Computed values

zinc-blende ZnSe (space group F-43m), zinc-site gallium, +1 charge state, 1 × 10²⁰ defects per cm³, excluding phonon scattering by free carriers | HSE06 (partly with r2SCAN force constants) + T-matrix and Boltzmann transport (remark: the same calculation in r2SCAN missed its lab check on dopants that give free carriers) | mean rate of pure mass-difference scattering of phonons by defects at 0.5 THz 8.5e-05 ns⁻¹ | mean rate of pure mass-difference scattering of phonons by defects at 1 THz 0.0020 ns⁻¹ | mean rate of pure mass-difference scattering of phonons by defects at 1.5 THz 0.021 ns⁻¹ | mean rate of pure mass-difference scattering of phonons by defects at 2 THz 0.17 ns⁻¹ | mean rate of pure mass-difference scattering of phonons by defects at 3 THz 0.25 ns⁻¹
HF-mediated Si–Ge bond scission in the SiGe model cluster SiH2(GeH3)-GeH3 in water, with 4 extra explicit water molecules and 1 M etchant, via an associative route | PBE0-D3(BJ)/SMD//B3LYP-D4 (remark: this method missed its lab check; a structure keeps a stray imaginary mode) | ΔG of the second intermediate vs. separated reactants (bond broken, new group bound to the center, 25 °C) 101.0 kJ/mol
β-PbF2(111), top Pb atom (originally bonded to 7 F) carrying 2 acac (the surface has 2 F fewer), 1.35 nm² cell | r2SCAN+rVV10 (remark: a state may be metastable) | atoms-in-molecules (AIM) Bader charge of Pb 1.59 e | combined Bader charge of the ligands -1.56 e | displacement of the Pb atom away from the surface 0.04 Å | shortest Pb-surface bond distance, d_min 2.38 Å | number of surface bonds retained by the Pb atom 2
AlAs (space group F-43m), Mn on Al's site at the As core of the 30° Shockley partial, Burgers vector 1/6⟨112⟩, line along ⟨110⟩, glide plane (111), core structure: glide set, with its core atoms paired along the line, one defect per 16.1 Å of line | DFT (r2SCAN) (remark: not checked against measurements) | ε(+1/0) − E_VBM in the bulk 0.06 eV | ε(0/-1) − E_VBM in the bulk 0.38 eV
diamond-cubic Ge (space group Fd-3m), hydrogen interstitial complexed with arsenic at a substitutional site, at the measured lattice, charge 0, C3v symmetry, local vibrational mode: the highest of 2, mainly a stretch of Ge-H | DFT (r2SCAN) (remark: the cell may be too small) | harmonic vibrational frequency 1770 1/cm | ω_harm (64-site cell, 1 k-point) 1761 1/cm | ω_harm (defect H → D) 1258 1/cm
Si(110), with one H on each top Si atom, then modified (H replaced by F: 0.8 per nm²), recoil ejection of SiF from the surface, kick along the outward normal to the group SiF as a whole, which has 3 Si-Si bonds to the surface and whose Si lies 1.31 Å below the highest atom, 1.25 nm² cell at 0 K | DFT (r2SCAN) | average Si-Si bond length to the surface before the kick 2.34 Å | Si-F bond distance internal to the group, pre-kick 1.63 Å | summed Bader atomic charges of the moiety before the momentum kick 0.01 e
aqueous cleavage of the Si-O bond of Si(OSiH3)2(CH3)-OSiH3 (a cluster model of a low-k organosilicate) by water (helped by acetic acid), with 3 extra explicit water molecules and 1 M etchant, via an associative route | r2SCAN-D4/SMD//B3LYP-D4 (remark: this method missed its lab check; the change with temperature is unreliable) | log₁₀(k_TST/s⁻¹) per bond (80 °C, [etchant] = 1 M) -1.3
reaction Rh(MeCp)(chd)* → Rh(MeCp)* + chd* on Rh(111) precovered with 1.3 (MeCp) per nm², 1.57 nm² cell, chd: 1,3-cyclohexadiene | harmonic transition-state theory on optB88-vdW//rev-vdW-DF2 (remark: the same calculation in rev-vdW-DF2 missed its lab check on clean surfaces' barriers; the barrier may be too high, as the path starts above the reactants' lowest state; the saddle is mainly another motion than the bond's breaking; may be too fast, as any rise to the separated fragments isn't counted) | log10 of the forward rate constant in s⁻¹ at 200 °C -1.6 | log10 of the forward rate constant in s⁻¹ at 300 °C 0.7 | log10 of the forward rate constant in s⁻¹ at 400 °C 2.4 | base-10 logarithm of the reaction probability per incident gas molecule at 300 °C, if not blocked by the layer -6.5